First-principles data

formula, space group, system, method, result, expt.
InAuTe2, P-42m, -, r2SCAN+rVV10, magnetic moment 0.0 μB/atom, -
SiH3I, P2_1/c, -, r2SCAN+D3, formation energy -0.1 eV/atom, -
rutile titanium(IV) oxide, -, -, DFT (PBE), formation energy -3.0 eV/atom, "formation enthalpy -944 kJ/mol (rutile, 298 K)"
TaOsNa2O6, P2_1/c, transition: Néel, r2SCAN linear response, Curie-Weiss temperature by linear response -836 K; magnon bandwidth by linear response 270 meV; magnon speed by linear response 108.9 km/s, -